Calculated properties

AsGa2P (Cmm2), -3% strain applied along the [100] axis / DFT (LDA) / direction-averaged hole mass mh (harmonic mean): 0.141 mₑ